Ti2NbSb (space group P4/mmm) was studied in r2SCAN meta-GGA, where its N(EF) with SOC equals 0.70 per eV per atom.